First-principles data

FeNi$_3$PdZr [R3m, #160] / DFT-PBEsol (remark: doubtful: the cell and its end members may not have kept one structure) / energy of mixing from ZrFeNi4 and ZrFePd4 in the F-43m structure: -2.536 meV/atom